[LDA] triclinic Li3GaAs2Mo2O14 (P-1, no. 2) (remark: doubtful: it includes the strain energy of another functional's geometry): ΔH_f = -2.06 eV atom⁻¹
[r²SCAN] cubic Ni2CdO4 (Fd-3m, no. 227), spins ferromagnetic: ΔH_f = -1.10 eV atom⁻¹